We ran r2SCANh on Ba2BiO3I in P1 and found that its average volume per atom is 29.1 Å^3/atom. We ran HSE06+D3 on K2MnAuF8 in C2/m and found that its formation energy per atom is -2.35 eV per atom. When rhombohedral Ni5Al3 in R-3m is calculated with r2SCAN, the net magnetization is 0.00 μB/atom. When orthorhombic SrCdSiS4 in Ama2 is calculated with PBE, the formation energy per atom is -1.14 eV per atom. We ran r2SCAN on orthorhombic U2OsB6 in Pbam and found that its max. atomic moment is 1.64 Bohr magnetons, its μ_0M_s is 0.00 T, its unsigned degree of spin polarisation at E_F is 0.0 % and its ferromagnetic stabilization energy relative to the lowest competing magnetic order is -28 meV per magnetic atom. We ran r2SCAN+U fit to orders on orthorhombic Na2NiFeF7 in Imma (transition: Curie) and found that its Curie temperature T_C in the mean-field approximation (energy-mapping method) is 144 K, its Weiss constant from a fit to ordered spin states is -117 K, its magnon bandwidth from energy mapping is 40 meV and its magnon stiffness by total-energy mapping analysis is 106 meV Å². When it is measured, the Curie-Weiss temperature is -50 K. We ran r2SCAN on trigonal MnCuSb2 in P-3m1 and found that its formation energy per atom is -0.07 eV per atom. When triclinic NaCu2VSe4 in P1 is calculated with HSE06, the theoretical band gap is 1.60 eV. We ran r2SCAN on monoclinic BaCoMnOSe2 in P21/m and found that its average volume per atom is 23.1 Å^3/atom. When hexagonal potassium bismuthide in P63/mmc is calculated with PBE, the crystallographic density D_x is 2.90 g cm⁻³, the ΔE vs. competing phases is -167 meV/atom, the cohesive energy is 1.67 eV per atom and the density of states at the Fermi level is 0.02 per eV per atom. In experiments on K3Bi (P63/mmc), the density is 2.98 g/cm³ (hexagonal, calculated density). We ran r2SCAN on Th3InN in Pm-3m and found that its average volume per atom is 25.2 Å^3/atom. When triclinic Y2Th5O13 in P1 is calculated with r2SCAN, the theoretical smallest direct gap is 4.16 eV. When rhombohedral RbLa2AgSe4 in R-3m is calculated with r2SCAN, the average volume per atom is 30.1 Å^3/atom. When orthorhombic K3NbSe4 in Cmc21 is calculated with PBE, the net magnetization is 0.00 μB/atom. When orthorhombic CsNiInF6 in Imma is calculated with r2SCAN+U, the net magnetization is 0.00 μB/atom. When orthorhombic LaMoN3 in Pna21 is calculated with r2SCAN+rVV10, the net magnetization is 0.00 μB/atom. We ran a fit to the RPA's screening (on r2SCAN's bands) on tetragonal CsZn4P3 in P4/mmm and found that its reciprocal screening length is 1.25 Å⁻¹. When CeGaI in P-3m1 is calculated with r2SCAN+rVV10, the max. atomic moment is 1.06 Bohr magnetons, the μ_0M_s is 0.00 T and the ferromagnetic stabilization energy relative to the lowest competing magnetic order is -7 meV per magnetic atom. We ran r2SCAN+U on monoclinic NiCoF6 in P21/c and found that its crystallographic density D_x is 4.27 g cm⁻³ and its ΔE vs. competing phases is 35 meV/atom. We ran r2SCAN+rVV10 on rhombohedral Y4P3 in R-3m and found that its formation energy per atom is -1.59 eV per atom. When monoclinic La2Fe2Si2N in C2/m is calculated with r2SCAN, the formation energy per atom is -0.75 eV per atom. When NaFePdF6 in R3 is calculated with r2SCAN+rVV10, the formation energy per atom is -2.31 eV per atom. When hexagonal Si5O7(BO3)2 in P-6 is calculated with r2SCAN, the net magnetization is 0.00 μB/atom. We ran r2SCAN on BaMnRuH6 in Cc and found that its net magnetization is 0.00 μB/atom.